## L10 FePd
EAM (force field) results
lowest optical phonon at the zone centre (negative if imaginary): 170.3 cm⁻¹

## In2NP [Pmc21], +2% uniaxial strain along [100]
PBEsol results
lowest optical phonon at the zone centre (negative if imaginary): 58.13 cm⁻¹

## fluorite-type PtAl2 [Fm-3m], +2% biaxial strain in the (001) plane, other dimensions held
RPBE results
lowest optical phonon at the zone centre (negative if imaginary): 200.1 cm⁻¹

## rutile SnO2 [P42/mnm], (001) plane strained biaxially by +2%, remaining dimensions unchanged
PBE results
lowest optical phonon at the zone centre (negative if imaginary): 127.4 cm⁻¹

## WO3 [P-421m], uniaxially strained by +0.5% along [110]
PBEsol results
lowest optical phonon at the zone centre (negative if imaginary): 15.97 cm⁻¹

## Ta2CSi [R-3m]
PET-OMAD-S (machine-learned potential) results
lowest optical phonon at the zone centre (negative if imaginary): 108.8 cm⁻¹

## HfSSe [P3m1], +1.5% uniaxial strain along [0001]
optB88-vdW results
lowest optical phonon at the zone centre (negative if imaginary): 111.6 cm⁻¹

## WSSe [R3m]
optB88-vdW results
lowest optical phonon at the zone centre (negative if imaginary): 194.5 cm⁻¹

## ordered SnS0.5Se1.5 [C2/m]
SevenNet-0+D3(BJ) (machine-learned potential) results
lowest optical phonon at the zone centre (negative if imaginary): 22.92 cm⁻¹

## TiSnTe4 [P2/m]
optB88-vdW results
lowest optical phonon at the zone centre (negative if imaginary): 42.62 cm⁻¹

## AuAg2Bi [P-6m2]
MACE-MPA-0 (machine-learned potential) results
lowest optical phonon at the zone centre (negative if imaginary): 27.70 cm⁻¹

## tungstenite (WS2) [P63/mmc], uniaxially strained by -2.25% along [11-20]
GFN1-xTB (tight binding) results
remark: doubtful: it relaxed to a cell whose proportions differ from the given one's by over 8%
lowest optical phonon at the zone centre (negative if imaginary): 22.19 cm⁻¹

## antiperovskite Ca3SnO [Pm-3m], +2.25% uniaxial strain along [001], other dimensions held
PBE results
lowest optical phonon at the zone centre (negative if imaginary): 93.40 cm⁻¹

## YScN2 [I41/amd]
PBE results
remark: doubtful
lowest optical phonon at the zone centre (negative if imaginary): -89.03 cm⁻¹

## FeCoPd [P3m1]
EAM (force field) results
lowest optical phonon at the zone centre (negative if imaginary): 87.37 cm⁻¹

## MgBi [P-6m2], (0001) biaxial strain, ε = -2%
PBEsol results
lowest optical phonon at the zone centre (negative if imaginary): 106.4 cm⁻¹

## H4NF [P63mc], +1% biaxial strain in the (0001) plane
r2SCAN results
lowest optical phonon at the zone centre (negative if imaginary): 57.59 cm⁻¹
mean electronic relative permittivity: 1.738
long-wavelength refractive index (mean over directions): 1.318
birefringence (extraordinary less ordinary index): 0.001
observed: unstrained H4NF (solid, P63mc): refractive index 1.315 (at 589 nm)

## C, freestanding sheet
LDA results
lowest optical phonon at the zone centre (negative if imaginary): 835.1 cm⁻¹

## TiSi [Cmmm], uniaxial [001] strain of -3.6%, laterally clamped
PBEsol results
lowest optical phonon at the zone centre (negative if imaginary): 168.0 cm⁻¹

## ordered Si0.5Ge0.25Sn0.25 [Pmm2], (001) plane strained biaxially by +3%, remaining dimensions unchanged
PET-MAD-S 1.6 (machine-learned potential) results
lowest optical phonon at the zone centre (negative if imaginary): 97.10 cm⁻¹

## HfVS4 [P-4m2]
PET-OMat-S (machine-learned potential) results
lowest optical phonon at the zone centre (negative if imaginary): -93.86 cm⁻¹

## Se [P3121]
PBE+D3(BJ) results
lowest optical phonon at the zone centre (negative if imaginary): 127.4 cm⁻¹

## ScInAl2N4 [I-4], +1.2% uniaxial strain along [001]
PBEsol results
lowest optical phonon at the zone centre (negative if imaginary): 183.1 cm⁻¹
mean electronic relative permittivity: 6.027
long-wavelength refractive index (mean over directions): 2.455
birefringence (extraordinary less ordinary index): -0.051

## ZrV2N3 [I4/mmm]
MACE-MPA-0 (machine-learned potential) results
lowest optical phonon at the zone centre (negative if imaginary): 58.52 cm⁻¹

## Co3PtSi4 [R3]
PET-OMat-S (machine-learned potential) results
lowest optical phonon at the zone centre (negative if imaginary): 99.44 cm⁻¹

## RhCuAl2 [Fm-3m]
PET-OMat-S (machine-learned potential) results
lowest optical phonon at the zone centre (negative if imaginary): 129.2 cm⁻¹

## 4H-SiC, (0001) biaxial strain, ε = +2.4%
EDIP (force field) results
lowest optical phonon at the zone centre (negative if imaginary): 200.3 cm⁻¹

## TaBiSb2O10 [Pm]
MACE-MPA-0 (machine-learned potential) results
lowest optical phonon at the zone centre (negative if imaginary): -104.6 cm⁻¹

## NiCd2ZnSe4 [Pm]
MACE-MPA-0 (machine-learned potential) results
lowest optical phonon at the zone centre (negative if imaginary): 23.83 cm⁻¹

## W2MoSi6 [C2/m]
MACE-MPA-0 (machine-learned potential) results
lowest optical phonon at the zone centre (negative if imaginary): 134.4 cm⁻¹

## KNaH2 [P4/mmm], +4.5% shear strain between [110] and [001]
RPBE+D3 results
lowest optical phonon at the zone centre (negative if imaginary): -149.6 cm⁻¹

## ordered Mg0.25Cd0.25Zn0.5O [Amm2]
PBE results
lowest optical phonon at the zone centre (negative if imaginary): 54.57 cm⁻¹